## dissociation of TiF2(OH)2 into TiF(OH)2 and F in the gas phase
B2GP-PLYP-D3(BJ)//ωB97X-D3(BJ) results
remark: not checked against measurements
bond strength (BDE, 0 K): 5.75 eV

## substitutional Ru on one Si site 2.5 Å below the Si-terminated (112) surface of tetragonal MoSi2
BEEF-vdW on rescaled rev-vdW-DF2 geometries results
remark: the same calculation in rev-vdW-DF2 missed its lab check on pure metals
energy to replace one silicon atom with ruthenium using the elemental solids as reservoirs: 2.00 eV
segregation energy relative to the equivalent site 4.4 Å below the surface (negative if this site is favored): -0.52 eV

## gas-phase dissociative ionization e⁻ + Ge(OH)(OiPr) → Ge(OH) + OiPr⁺ (rearranged) + 2 e⁻
ωB97M-V//ωB97X-D3(BJ) results
remark: not checked against measurements
thermodynamic threshold energy at 0 K: 9.58 eV

## a-InGaO (In:Ga = 3:1), Ga atom (bonded to 4 O; 3.18 Å from the defect) at interstitial H (charge -1; as H on metal; nearest metals In at 1.8 Å, In at 1.9 Å, Ga at 2.8 Å, Ga at 3.2 Å and In at 3.5 Å)
HSE06 on r2SCAN geometries results
remark: such values missed their lab check; a learned potential made the glass; usually not the lowest form at this charge
⁷¹Ga quadrupolar coupling constant C_Q: -20.9 MHz